First-principles data

Formula & System & Method & Remark & E$_{seg}$ vs. the same defect in bulk Si (negative = bound) [eV] \\
\hline
diffusion of the B interstitial or interstitialcy along the Σ9 (221)[1-10] symmetric tilt grain boundary in diamond-cubic Si & charge 0 & DD-PBE0 & not checked against measurements; its electronic state is unsure & -1.06 \\